{"compound": "exit-channel complex of the gas-phase TiBr4 + GeH3 → TiBr3 + GeH3Br abstraction", "system": "total electron spin 1/2", "method": "ωB97X-D3(BJ)", "r(Ti–Br) of the scissile bond [Å]": 2.58, "MBO of the Ti–Br bond that breaks in the reaction": 0.52, "separation of the germanium and bromine atoms between which the reaction forms a bond [Å]": 2.37, "Mayer bond order of the Ge–Br bond formed in the reaction": 0.79}